Computed values

When tetragonal AlGe2Sb (I-42d, No. 122) is calculated with PBEsol, the elastic stiffness constant C33 is 89.69 GPa, the elastic stiffness constant C44 is 41.86 GPa, the ν_H is 0.256, the H_V (empirical estimate) is 4.993 GPa, the polycrystalline longitudinal sound velocity is 4.657 km/s and the v_t (polycrystal) is 2.668 km/s.